Calculated properties

With DD-RSH-CAM, we obtain for the point defect Li_Sr in SrCa(CO3)2 in Pmc2_1 (remark: further charges may be stable) a transition level ε(0/-1) measured from the VBM of 2.60 eV and a transition level ε(0/-1) measured down from the CBM of 6.84 eV.
With DFT-r2SCAN, we obtain for a (100)-oriented C15 ZrFe2 surface (outermost layer Zr, subsurface 2 Fe and, on the other side, outermost layer 2 Fe, subsurface Zr) an avg. surface energy γ_s of 2.50 J m⁻² and a mean direction-averaged surface stress (tensile positive) of 1.5 N/m.
With DFT-HSE06, we obtain for a (10-1)-oriented Y2FeCrO6 surface in P2_1/c (outermost layer O, subsurface 2 O and Y, from the bulk band edges) a valence band maximum below the vacuum level of 5.6 eV.
With DFT-r2SCAN, we obtain for the (010) face of Ag2Mo2O7 (silver dimolybdate) in P-1 (outermost layer O, subsurface O and Ag, from the bulk band edges) a CBM depth below vacuum of 5.3 eV.
Calculations on the (211) surface of Zr2Fe in I4/mcm (ending in Fe over Zr) with DFT-r2SCAN yield a surface energy per unit area of 1.7 J m⁻².
Calculations on the point defect Va_Sn in Sn3O4 (tritin tetroxide) in P4_2/mbc (site 8h at 0.15 0.17 0, in the growth that favours it most) with r2SCAN with HSE06 band edges (remark: further charges may be stable) yield a formation energy in the -2 charge state with the Fermi level at the valence band maximum of 4.59 eV.
With DFT-r2SCAN, we obtain for a disordered solid solution of ZnTixGe1−xO3 (x = 0.375) in R-3 a volume of 10 A^3/atom.
With DFT-r2SCAN, we obtain for a (010)-oriented CaMgOS surface in Pca2_1 (outermost layer CaS, subsurface MgO, from the bulk band edges) a CBM depth below vacuum of 1.9 eV.
Calculations on a neutral Sn vacancy in SrAg2Sn2 in I4/mmm (Sn-rich) with DFT-r2SCAN yield a formation energy before geometry optimization of 1.68 eV and a ΔM_tot of 0.0 μB.
Calculations on the point defect F_O in monoclinic aluminum niobate (site 4i at 0.37 0 0.81) with DFT-HSE06 (remark: further charges may be stable) yield a transition level ε(+1/0) measured from the VBM of 3.97 eV and a transition level ε(+1/0) measured down from the CBM of 0.70 eV.
With DFT-HSE06, we obtain for the (21-31) surface of Zn2SiO4 in R-3 (ending in Zn over Zn and 3 O, from the bulk band edges) a valence band maximum below the vacuum level of 8.5 eV.
Calculations on a (100)-oriented RhAsS surface in Pca2_1 (outermost layer AsS, subsurface 2 Rh) with DFT-r2SCAN yield a filled surface-state level above E_v of 0.57 eV, an E_CBM − E_SS (lowest unoccupied surface state) of 0.47 eV and a mean in-plane tensile surface stress of -0.2 N/m.
With DFT-HSE06, we obtain for interstitial N next to interstitial N in wurtzite AlN in P63mc a net spin moment at charge +2 of 0 μB, a net spin moment at charge +1 of 1 μB, a net spin moment at charge 0 of 0 μB, a net spin moment at charge -1 of 1 μB and a net spin moment at charge -2 of 0 μB.
Calculations on a disordered solid solution of Cu2SiSe1.5S1.5 in Cc with DFT-r2SCAN yield an alloy formation energy relative to the end members of 9.0 meV atom⁻¹, a regular solution parameter Ω of 0.072 eV per shared site, a mass density of 4.69 g/cm3 and a volume in excess of the Vegard's law prediction of -0.1 %.
Calculations on the point defect Cl_O in fergusonite holmium tantalate in C2/c (site 8f at 0.16 0.29 0.66, in the growth that favours it most) with r2SCAN with HSE06 band edges (remark: further charges may be stable) yield an energy of defect formation with the Fermi level at the gap centre of 1.29 eV.
With PBE0, we obtain for C_O–Cu_i in α-alumina (remark: C_O–Cu_i(+8) may not be converged; C_O–Cu_i(+7) may not be converged; the host may rearrange around C_O–Cu_i(+7); a level of C_O–Cu_i may be missing) a transition level ε(+8/+7) measured from the VBM of 0.59 eV.